First-principles data

Calculations on AgInSn (space group No. 216) with WC yield a min. optical phonon freq. at Γ (imag. as negative) of 102.1 cm-1.
With GGA-PBEsol, we obtain for Rb3CrH6 (space group No. 225) a min. optical phonon freq. at Γ (imag. as negative) of 70.07 cm-1.